First-principles data

| formula | case | functional | remark | bond length Cl-Hf [Å] | height above the adsorbate-free surface's top heavy atom [Å] |
|---|---|---|---|---|---|
| amorphous HfO2 with 6.7 OH per nm² | Cl atom (in Cl2HHfO; bonded to Hf; one of 2 alike) of the adsorbed product of the step O-HfCl3* + H2O → O-HfCl2(OH)* + HCl (earlier: HfCl4 binds at O-H and loses Cl as HCl), coverage 0.84 per nm² | r2SCAN+rVV10 | one small patch, and a learned potential made the glass; the product may have lower forms | 2.37 | 2.1 |